DFT results

Crystal & Case & Theory & Remark & Result \\
\hline
amorphous InGaZnO4 & Ga atom (bonded to 4 O and 1 H; to 4 O without the defect; 1.68 Å from the defect) at interstitial H (charge -1; as H on metal; nearest metals Zn at 1.7 Å, Ga at 1.7 Å, Ga at 3.1 Å, In at 3.4 Å and In at 3.4 Å) & r2SCAN & such values missed their lab check; a learned potential made the glass; usually not the lowest form at this charge; includes a lasting rearrangement of the glass; the sign means little, as η is near 1 & ⁷¹Ga NMR quadrupolar coupling parameter C_Q 20.4 MHz; quadrupole asymmetry parameter η 0.92 \\
otherwise H-covered (0001) surface of 4H-SiC & reaction BH2* → BH* + H* (decomposition of an adsorbed fragment; the group's H moves to a surface Si atom that is two bonds from its site) at two neighbouring top atoms (Si-BH2 and bare Si), 0.98 nm² cell & HSE06-D3(BJ)//r2SCAN+rVV10 & r2SCAN+rVV10 missed its lab check on barriers & activation energy 0.57 eV; reverse activation energy 0.16 eV \\
wurtzite AlN with Ca on 8.33% of the cation sites and O on 8.33% of the anion sites & stress-free, one quasi-random Al44Ca4N44O4 cell & HSE06 & - & basal-plane static dielectric constant at fixed strain 7.92; static relative permittivity εr along c at constant strain 9.75 \\
gaseous SrCl2⁻ & doublet, anion of: strontium dichloride & ωB97X-D3(BJ) & - & q_Hirshfeld(Sr) 0.08 e; Hirshfeld charge per Cl atom -0.54 e; Hirshfeld spin density on Sr 0.97; Hirshfeld ρs per Cl atom 0.02 \\
gaseous SnMe2(OH)2⁺ & doublet, cation of: dihydroxodimethyltin & ωB97X-D3(BJ) & - & ZPE 2.700 eV \\
HfCp2Cl2 adsorbed on amorphous SiO2 with 2.1 OSiMe3 and 2.1 OH per nm² & coverage 0.69 per nm², intact & RPBE-D3//r2SCAN+rVV10 & not checked against measurements; one small patch, and a learned potential made the glass; the surface is metastable, as it has a lower form & binding energy to the surface (negative if bound) -0.86 eV \\
gaseous HfS2 & name: hafnium disulfide & ωB97M-V without VV10//ωB97X-D3(BJ) & - & dipole moment 7.13 D \\
R3m-structured InGaZnO4 with 7.7×10²⁰ Ge atoms per cubic centimeter in place of 6.25% of its In atoms & crystal with Ga and Zn in separate layers, periodic array of neutral dopants, at the undoped r2SCAN lattice, no spin-orbit coupling & r2SCAN & not checked against measurements & cell volume times rms matrix element of the dopant potential between conduction states separated by 0.60 Å⁻¹ and lying 1.09 eV from the band edge 37 eV Å³ \\